Calculated properties

polar orthorhombic (Pca21) Hf0.5Zr0.5O2, (001) film at -2% biaxial strain, one quasi-random Hf16Zr16O64 cell, uniform polarization reversal through the tetragonal structure by r²SCAN+rVV10 (remark: not checked against measurements) -> polarization reversal barrier 66.3 meV per formula unit, spontaneous polarisation along c, taken as half the switched charge 60.5 μC/cm²
wurtzite AlN co-doped with Mg (4.17% of cation sites) and Hf (4.17% of cation sites), stress-free, one quasi-random Al44Mg2Hf2N48 cell, lowest unconstrained path found for polarization reversal in 48 formula units by DFT (PBEsol) (remark: not checked against measurements) -> polarization reversal barrier 85.0 meV per formula unit
orthorhombic Pca2_1 HfO2 doped with Si on 6.25% of the cation sites, with uncompensated vacancies on 1.56% of the O sites, stress-free, one quasi-random Hf30Si2O63 cell, uniform polarization reversal with oxygen crossing the cation planes, through Pbcm by r2SCAN meta-GGA (remark: not checked against measurements) -> polarization reversal barrier 198.3 meV per formula unit, energy of the polarization-reversed state with respect to the starting state, for a fixed dopant arrangement 20.3 meV per formula unit, spontaneous polarisation along c, taken as half the switched charge 81.0 μC/cm²
HfO2 (Pca2₁) doped with Ce at 6.25% of the cation sublattice, (001) film at -2% biaxial strain, one quasi-random Hf30Ce2O64 cell, uniform polarization reversal with the polar and spacer layers swapping roles by DFT-LDA (remark: not checked against measurements) -> polarization reversal barrier 61.2 meV per formula unit, energy of the polarization-reversed state with respect to the starting state, for a fixed dopant arrangement 0.0 meV per formula unit, spontaneous polarisation along c, taken as half the switched charge 58.8 μC/cm²
Ca-doped polar orthorhombic HfO2 (Pca2₁) with Ca on 3.12% of cation sites and charge-compensating vacancies on 1.56% of O sites, (111) film at +3% biaxial strain, one quasi-random Hf31CaO63 cell, uniform polarization reversal with oxygen crossing the cation planes, through Pbcm by DFT-LDA (remark: not checked against measurements) -> polarization reversal barrier 172.3 meV per formula unit, energy of the polarization-reversed state with respect to the starting state, for a fixed dopant arrangement -2.0 meV per formula unit, spontaneous polarisation along c, taken as half the switched charge 72.6 μC/cm²
ZrO2:(Sc,F) in the polar Pca2₁ phase, 12.5% cation-site Sc and 6.25% anion-site F, stress-free, one quasi-random Zr28Sc4O60F4 cell, lowest unconstrained path found for polarization reversal in 32 formula units by r²SCAN+rVV10 (remark: not checked against measurements) -> polarization reversal barrier 44.1 meV per formula unit
Al-doped polar orthorhombic Hf0.5Zr0.5O2 (Pca2₁) with Al on 6.25% of cation sites and charge-compensating vacancies on 1.56% of O sites, (001) film at -1% biaxial strain, one quasi-random Hf15Zr15Al2O63 cell, uniform polarization reversal with the polar and spacer layers swapping roles by HSE06 on r²SCAN+rVV10 geometries (remark: not checked against measurements) -> polarization reversal barrier 37.2 meV per formula unit
Sc-doped wurtzite GaN with Sc on 16.7% of cation sites, (0001) film at +1% biaxial strain, one quasi-random Ga40Sc8N48 cell, lowest unconstrained path found for polarization reversal in 48 formula units by HSE06 on r²SCAN+rVV10 geometries (remark: not checked against measurements) -> polarization reversal barrier 92.2 meV per formula unit
wurtzite GaN with In on 4.17% of the cation sites, stress-free, one quasi-random Ga46In2N48 cell, uniform polarization reversal through the layered hexagonal structure by DFT-LDA (remark: not checked against measurements) -> polarization reversal barrier 480.6 meV per formula unit, energy of the polarization-reversed state with respect to the starting state, for a fixed dopant arrangement 0.0 meV per formula unit, spontaneous polarisation along c, taken as half the switched charge 135.3 μC/cm²
Hf0.5Zr0.5O2:(Al,F) in the polar Pca2₁ phase, 3.12% cation-site Al and 1.56% anion-site F, stress-free, one quasi-random Zr16Hf15AlO63F cell, uniform polarization reversal through the tetragonal structure by DFT (PBEsol) (remark: not checked against measurements) -> polarization reversal barrier 50.8 meV per formula unit, energy of the polarization-reversed state with respect to the starting state, for a fixed dopant arrangement 9.7 meV per formula unit, spontaneous polarisation along c, taken as half the switched charge 50.8 μC/cm²
wurtzite Al0.67Sc0.33N doped with Be on 6.25% of cation sites and charge-compensated by vacancies on 2.08% of the N sites, stress-free, one quasi-random Al29Sc16Be3N47 cell, lowest unconstrained path found for polarization reversal in 48 formula units by HSE06 on r²SCAN+rVV10 geometries (remark: not checked against measurements) -> polarization reversal barrier 50.8 meV per formula unit
wurtzite GaN, (0001) film at +3% biaxial strain, uniform polarization reversal through the layered hexagonal structure by r²SCAN+rVV10 (remark: not checked against measurements) -> polarization reversal barrier 440.9 meV per formula unit
Y–Gd co-doped polar o-phase Hf0.5Zr0.5O2 (Pca2_1) with Y on 6.25% and Gd on 6.25% of cation sites, compensated by vacancies on 3.12% of O sites, stress-free, one quasi-random Hf14Zr14Y2Gd2O62 cell, lowest unconstrained path found for polarization reversal in 32 formula units by r²SCAN+rVV10 (remark: not checked against measurements) -> polarization reversal barrier 63.6 meV per formula unit
In-doped wurtzite GaN with In on 50% of cation sites, stress-free, one quasi-random Ga24In24N48 cell, lowest unconstrained path found for polarization reversal in 48 formula units by r2SCAN meta-GGA (remark: not checked against measurements) -> polarization reversal barrier 95.8 meV per formula unit
wurtzite GaN co-doped with Ca (8.33% of cation sites) and Ge (8.33% of cation sites), stress-free, one quasi-random Ga40Ca4Ge4N48 cell, lowest unconstrained path found for polarization reversal in 48 formula units by DFT (PBEsol) (remark: not checked against measurements) -> polarization reversal barrier 88.1 meV per formula unit
Gd-doped wurtzite Al0.75Sc0.25N with Gd on 4.17% of cation sites, stress-free, one quasi-random Al34Sc12Gd2N48 cell, uniform polarization reversal through the layered hexagonal structure by DFT-LDA (remark: not checked against measurements) -> polarization reversal barrier 98.4 meV per formula unit, energy of the polarization-reversed state with respect to the starting state, for a fixed dopant arrangement 8.3 meV per formula unit
polar o-Hf0.5Zr0.5O2 (Pca2_1) with a cation sublattice that is 6.25% W and 3.12% vacant, the vacancies compensating the W, stress-free, one quasi-random Zr15Hf14W2O64 cell, uniform polarization reversal through the tetragonal structure by r²SCAN+rVV10 (remark: not checked against measurements; the tetragonal structure is distorted) -> polarization reversal barrier 49.3 meV per formula unit, energy of the polarization-reversed state with respect to the starting state, for a fixed dopant arrangement 2.9 meV per formula unit, spontaneous polarisation along c, taken as half the switched charge 54.3 μC/cm²
Gd-doped polar orthorhombic Hf0.5Zr0.5O2 (Pca2₁) with Gd on 6.25% of cation sites and charge-compensating vacancies on 1.56% of O sites, (001) film at +1% biaxial strain, one quasi-random Hf15Zr15Gd2O63 cell, uniform polarization reversal through the tetragonal structure by DFT (PBEsol) (remark: not checked against measurements; the tetragonal structure is no minimum here, so the path may pass by others) -> polarization reversal barrier 50.6 meV per formula unit, energy of the polarization-reversed state with respect to the starting state, for a fixed dopant arrangement 18.4 meV per formula unit, spontaneous polarisation along c, taken as half the switched charge 46.0 μC/cm²
polar orthorhombic (Pca21) HfO2 with Al on 12.5% of the cation sites and Nb on 12.5% of the cation sites, stress-free, one quasi-random Hf24Al4Nb4O64 cell, lowest unconstrained path found for polarization reversal in 32 formula units by HSE06 on r²SCAN+rVV10 geometries (remark: not checked against measurements; the path passes a structure below both polar states; the saddle is unconfirmed) -> polarization reversal barrier 5.5 meV per formula unit
Hf0.5Zr0.5O2 in the polar orthorhombic Pca2_1 structure with Ca replacing 3.12% of the cations and O vacancies on 1.56% (compensating) and 1.56% (uncompensated) of the O sites, stress-free, one quasi-random Zr16Hf15CaO62 cell, uniform polarization reversal through the tetragonal structure by r²SCAN+rVV10 (remark: not checked against measurements) -> polarization reversal barrier 51.0 meV per formula unit, energy of the polarization-reversed state with respect to the starting state, for a fixed dopant arrangement 22.5 meV per formula unit, spontaneous polarisation along c, taken as half the switched charge 48.7 μC/cm²
polar orthorhombic (Pca21) ZrO2 with Y on 6.25% of the cation sites and compensating vacancies on 1.56% of the O sites, with the dopants filling adjacent cation planes in turn, normal to the polar phase's c axis, stress-free, Zr30Y2O63 cell, uniform polarization reversal with the polar and spacer layers swapping roles by r²SCAN+rVV10 (remark: not checked against measurements) -> polarization reversal barrier 30.0 meV per formula unit, energy of the polarization-reversed state with respect to the starting state, for a fixed dopant arrangement 14.3 meV per formula unit, spontaneous polarisation along c, taken as half the switched charge 45.4 μC/cm²
wurtzite AlN doped with Be on 6.25% of cation sites and charge-compensated by vacancies on 2.08% of the N sites, stress-free, one quasi-random Al45Be3N47 cell, lowest unconstrained path found for polarization reversal in 48 formula units by DFT (PBEsol) (remark: not checked against measurements) -> polarization reversal barrier 78.1 meV per formula unit
Sc-doped polar orthorhombic ZrO2 (Pca2₁) with Sc on 6.25% of cation sites and charge-compensating vacancies on 1.56% of O sites, (111) film at -1% biaxial strain, one quasi-random Zr30Sc2O63 cell, lowest unconstrained path found for polarization reversal in 32 formula units by DFT (PBEsol) (remark: not checked against measurements; its saddle is one of uniform reversal) -> polarization reversal barrier 24.4 meV per formula unit
Gd-doped wurtzite AlN with Gd on 16.7% of cation sites, (0001) film at +3% biaxial strain, one quasi-random Al40Gd8N48 cell, lowest unconstrained path found for polarization reversal in 48 formula units by DFT (PBEsol) (remark: not checked against measurements) -> polarization reversal barrier 52.5 meV per formula unit